First-principles data

When K2NiF4-type SrLaCoO$_{4}$ (I4mm, no. 107) (at 600 K) is calculated with r2SCAN+U, the phonon frequency below which 50% of the heat is carried is 68 1/cm and the phonon frequency below which 90% of the heat is carried is 277 1/cm. When SrMg2(PO4)2 (P-3) (at 300 K) is calculated with r2SCAN, the phonon frequency below which 50% of the heat is carried is 62 1/cm and the phonon frequency below which 90% of the heat is carried is 241 1/cm. When Cu$_{2}$Al$_{3}$ (P$\bar{3}$m1, no. 164) (at 300 K) is calculated with r2SCAN, the phonon frequency below which 50% of the heat is carried is 81 1/cm and the phonon frequency below which 90% of the heat is carried is 149 1/cm. We ran r2SCAN on NiCN$_{2}$ (P6$_{3}$/mmc, no. 194) (at 600 K) and found that its phonon frequency below which 50% of the heat is carried is 106 1/cm and its phonon frequency below which 90% of the heat is carried is 213 1/cm. When Nb2S9 (P-1) (at 600 K) is calculated with r2SCAN+rVV10, the phonon frequency below which 50% of the heat is carried is 36 1/cm and the phonon frequency below which 90% of the heat is carried is 105 1/cm. We ran r2SCAN+U on beta-CoB$_{4}$O$_{7}$ (at 600 K) and found that its phonon frequency below which 50% of the heat is carried is 115 1/cm and its phonon frequency below which 90% of the heat is carried is 554 1/cm. We ran r2SCAN on Ba$_{2}$HfSnO$_{6}$ (Fm$\bar{3}$m, no. 225) (at 600 K) and found that its phonon frequency below which 50% of the heat is carried is 85 1/cm and its phonon frequency below which 90% of the heat is carried is 293 1/cm. We ran r2SCAN+rVV10 on CaGaAlSe4 (P4/nbm) (at 300 K) and found that its phonon frequency below which 50% of the heat is carried is 48 1/cm and its phonon frequency below which 90% of the heat is carried is 144 1/cm.